PBEsol predicts that CaLaCu₂Si₄ (Amm2, #38) has an electronic DOS in a window of about ±0.4 eV centered on the Fermi energy of 0.314 states/eV per atom.

r2SCAN gives LaCuHgAu (Amm2) (1 + 1 superlattice) an electronic DOS in a window of about ±0.4 eV centered on the Fermi energy of 0.534 states/eV per atom.

SOGGA gives Mo₂RuPtSi₂ (P2₁/c, #14) (superlattice with 2/2 periodicity) an electronic DOS in a window of about ±0.4 eV centered on the Fermi energy of 0.743 states/eV per atom.

PBEsol gives Ti₂ON (P4/mmm, #123) an electronic DOS in a window of about ±0.4 eV centered on the Fermi energy of 0.531 states/eV per atom.

PBEsol predicts that ZrNiCuAl (P3̄m1, #164) has an electronic DOS in a window of about ±0.4 eV centered on the Fermi energy of 0.537 states/eV per atom.

PBEsol+SOC predicts that MnFeB (P4/mbm, #127) (superlattice with 1/1 periodicity) has an electronic DOS in a window of about ±0.4 eV centered on the Fermi energy of 1.011 states/eV per atom, a maximum site-projected spin moment of 1.160 μ_B and a largest absolute orbital contribution to an atom's magnetic moment of 0.024 μ_B.

BEEF-vdW gives ZrSeTe (P3̄m1, #164) an electronic DOS in a window of about ±0.4 eV centered on the Fermi energy of 0.273 states/eV per atom.

r2SCAN-L gives NbIn (R-3m) an electronic DOS in a window of about ±0.4 eV centered on the Fermi energy of 0.727 states/eV per atom.